First-principles data

Within DFT (r2SCAN), KCa2La2Fe2TiSbO12 (space group No. 2) is found to have an average surface energy γ_avg of the Wulff particle of 0.28 J m⁻², a Wulff area fraction of the main facet family of 82 %, a flatness of the crystal's equilibrium form of 7.92, an elongation of the Wulff polyhedron of 1.05 and a sphericity of the equilibrium crystal shape of 0.48.
Within DFT (PBEsol), LiAl7O2N6 (space group No. 10) is found to have an average surface energy γ_avg of the Wulff particle of 1.05 J m⁻², a Wulff area fraction of the main facet family of 67 %, a flatness of the crystal's equilibrium form of 4.37, an elongation of the Wulff polyhedron of 1.09, a sphericity of the equilibrium crystal shape of 0.63 and a formation energy at a particle size of 5 nm of -1.647 eV atom⁻¹.
Zr5Sn4O15 (space group P-1) was studied in DFT (r2SCAN), where its average surface energy γ_avg of the Wulff particle equals 0.67 J m⁻², its Wulff area fraction of the main facet family equals 50 %, its flatness of the crystal's equilibrium form equals 2.27, its elongation of the Wulff polyhedron equals 1.11, its sphericity of the equilibrium crystal shape equals 0.77 and its formation energy at a particle size of 5 nm equals -2.778 eV atom⁻¹.
Within DFT (r2SCAN), CsAlTh2Ti2O10 (space group No. 14) is found to have an average surface energy γ_avg of the Wulff particle of 0.59 J m⁻², a Wulff area fraction of the main facet family of 64 %, a flatness of the crystal's equilibrium form of 3.27, an elongation of the Wulff polyhedron of 1.09, a sphericity of the equilibrium crystal shape of 0.70 and a formation energy at a particle size of 5 nm of -3.396 eV atom⁻¹.
Within r²SCAN+rVV10, CaGeSi (space group No. 166) is found to have an average surface energy γ_avg of the Wulff particle of 0.97 J m⁻², a Wulff area fraction of the main facet family of 47 %, a flatness of the crystal's equilibrium form of 1, an elongation of the Wulff polyhedron of 1.12, a sphericity of the equilibrium crystal shape of 0.92 and a formation energy at a particle size of 5 nm of -0.319 eV atom⁻¹.
Nb3Se8I4 (space group P2/m) was studied in r²SCAN+rVV10, where its average surface energy γ_avg of the Wulff particle equals 0.18 J m⁻², its Wulff area fraction of the main facet family equals 36 %, its flatness of the crystal's equilibrium form equals 1.72, its elongation of the Wulff polyhedron equals 1.46, its sphericity of the equilibrium crystal shape equals 0.84 and its formation energy at a particle size of 5 nm equals -0.587 eV atom⁻¹.
GaAlW3O12 (space group P213) (face: (1 1 1)) was studied in DFT (r2SCAN) (remark: with most of the surface rearranged), where its average surface energy γ_avg of the Wulff particle equals 0.59 J m⁻², its Wulff area fraction of the main facet family equals 71 %, its flatness of the crystal's equilibrium form equals 1, its elongation of the Wulff polyhedron equals 1, its sphericity of the equilibrium crystal shape equals 0.94 and its formation energy at a particle size of 5 nm equals -2.313 eV atom⁻¹.
Within DFT (r2SCAN), Ti5Fe4In2 (space group No. 65) is found to have an average surface energy γ_avg of the Wulff particle of 1.26 J m⁻², a Wulff area fraction of the main facet family of 51 %, a flatness of the crystal's equilibrium form of 2.16, an elongation of the Wulff polyhedron of 1.05, a sphericity of the equilibrium crystal shape of 0.82 and a formation energy at a particle size of 5 nm of -0.002 eV atom⁻¹.
Within DFT (r2SCAN), Ti9O17 (space group No. 8) is found to have an average surface energy γ_avg of the Wulff particle of 0.68 J m⁻², a Wulff area fraction of the main facet family of 44 %, a flatness of the crystal's equilibrium form of 1.83, an elongation of the Wulff polyhedron of 1.32, a sphericity of the equilibrium crystal shape of 0.81 and a formation energy at a particle size of 5 nm of -3.192 eV atom⁻¹.
Na2Tb3Mg2Zr2B8 (space group No. 164) was studied in r²SCAN+rVV10, where its average surface energy γ_avg of the Wulff particle equals 0.81 J m⁻², its Wulff area fraction of the main facet family equals 63 %, its flatness of the crystal's equilibrium form equals 3.23, its elongation of the Wulff polyhedron equals 1 and its formation energy at a particle size of 5 nm equals -0.456 eV atom⁻¹.
Ca(N3)2 (calcium azide) (space group No. 70) was studied in DFT (r2SCAN), where its average surface energy γ_avg of the Wulff particle equals 0.29 J m⁻², its Wulff area fraction of the main facet family equals 56 %, its flatness of the crystal's equilibrium form equals 1.17, its elongation of the Wulff polyhedron equals 1.62, its sphericity of the equilibrium crystal shape equals 0.85 and its formation energy at a particle size of 5 nm equals -0.168 eV atom⁻¹.
Within r²SCAN+rVV10, CsLi2TlSiO4 (space group No. 46) is found to have an average surface energy γ_avg of the Wulff particle of 0.36 J m⁻², a Wulff area fraction of the main facet family of 34 %, a flatness of the crystal's equilibrium form of 1 and a formation energy at a particle size of 5 nm of -2.153 eV atom⁻¹.